Computed values

LDA gives O substituting for P in La8As3P3N (#166) (sublattice concentration 1/6) (remark: doubtful: it includes the strain energy of another functional's geometry) a substitution energy of -2.16 eV. r2SCAN gives S substituting for Sb (site 1 of 2) in In7P2As2Sb3 (I-4m2) (1 in 6) a substitution energy of -0.24 eV. r2SCAN predicts that W substituting for Al in B2 iron monoaluminide (sublattice concentration 1/16) (remark: doubtful: the cells may be in different spin or electronic states, so their differences needn't come from the stated change) has a substitution energy of -1.00 eV. r2SCAN gives Ga substituting for Si (site 3 of 3) in Y2Ir3Si5 (#15) (sublattice concentration 1/20) a substitution energy of 0.54 eV. optB88-vdW gives Cd substituting for Al in Nb4AlC2 (Cmcm) (1 in 4) (remark: doubtful: it includes the strain energy of another functional's geometry) a substitution energy of 1.65 eV. LDA gives Pb substituting for Cu in KCuS (Pnma) (1 in 8) (remark: doubtful: it includes the strain energy of another functional's geometry) a substitution energy of 0.91 eV. PET-MAD-S 1.6 (machine-learned potential) predicts that Ge substituting for In (next to 3 Cu and 7 Ni) in Ni5Cu3In4 (P2/m) (1 in 8) has a substitution energy of -0.50 eV. HSE06+D3(BJ) predicts that Ca substituting for Ga (site 1 of 2) in γ-gallium selenide (#160) (sublattice concentration 1/14) (remark: doubtful: it includes the strain energy of another functional's geometry) has a substitution energy of -0.65 eV. r²SCAN+D4+SOC gives Ba substituting for K in KTe3O6F (#148) (sublattice concentration 1/4) a substitution energy of -0.96 eV. PET-MAD-S 1.6 (machine-learned potential) predicts that Ag substituting for Zn in Y6RhZn (#12) (sublattice concentration 1/4) has a substitution energy of 0.15 eV. vdW-DF3-opt2 gives Pb substituting for As (site 2 of 2) in TaNb3As2P2 (#5) (sublattice concentration 1/8) (remark: doubtful: it includes the strain energy of another functional's geometry) a substitution energy of 3.37 eV. HSE06 gives N substituting for S (site 1 of 2) in La4PtSeS2 (#10) (sublattice concentration 1/8) a substitution energy of 2.58 eV.